DFT results

compound  space group  system  theory  remark  semilocal ionization energy [eV]  semilocal EA [eV]
rhombohedral HoOPZn  R$\bar{3}$m  (0001)-oriented surface, against: TiO2  r2SCAN+rVV10  4f levels left out  4.34  2.93
orthorhombic AlO$_6$Y$_3$  Cmc2$_1$  (110)-oriented surface  r2SCAN+rVV10  -  5.48  0.43
CdZn7P16  C2  (001) surface  r2SCAN  -  4.60  3.04
monoclinic potassium amide (KNH$_2$)  P2$_1$/m  (001)-oriented surface  r2SCAN+rVV10  about 1.0 eV less on a face of like energy  4.00  1.31
orthorhombic HgF$_2$·H$_2$O  Pcca  (010)-oriented surface  r2SCAN+rVV10  -  8.82  7.37
orthorhombic Cd$_5$ClHS$_6$Zn  Cmc2$_1$  (010)-oriented surface  r2SCAN+rVV10  -  7.06  5.26
triclinic O$_8$Re$_2$Tl  P$\bar{1}$  (001)-oriented surface  r2SCAN+rVV10  -  8.69  6.19
monoclinic thallium niobate (TlNbO$_3$)  P2$_1$/c  (100)-oriented surface, against: water  r2SCAN+rVV10  -  5.20  2.38
K2SrO2  Pbcn  (100) surface  r2SCAN+rVV10  -  2.95  0.68
orthorhombic Ba2SiO4  Pnma  (010) surface  r2SCAN  -  5.48  0.08
monoclinic Ca$_2$GaO$_6$Ta  P2$_1$/c  (001)-oriented surface, against: GaN  r2SCAN  from the mean of two faces 2.0 eV apart; about 1.8 eV more on a face of like energy  5.96  1.00
monoclinic AsH$_7$Li$_2$N$_2$  C2  (001)-oriented surface  r2SCAN+rVV10  -  2.88  0.73
trigonal AsGeInO$_6$  P$\bar{3}$1c  (10$\bar{1}$2)-oriented surface  r2SCAN+rVV10  -  8.40  5.61
rhombohedral thorium(IV) nitride (Th$_3$N$_4$)  R$\bar{3}$m  (01$\bar{1}$5)-oriented surface, atoms: as cut  r2SCAN+rVV10  -  4.36  2.62
tetragonal BeHgO$_2$  I$\bar{4}$2d  (110)-oriented surface  r2SCAN+rVV10  -  6.10  5.62
monoclinic Bi$_2$Cl$_3$NbO$_4$  P2$_1$/m  (001)-oriented surface  r2SCAN+rVV10  -  7.57  5.66